According to LAK, TiCu<sub>3</sub>Al<sub>2</sub> in P6<sub>3</sub>/mmc (remark: doubtful: it includes the strain energy of another functional's geometry) has an enthalpy of formation of -0.2 eV/atom.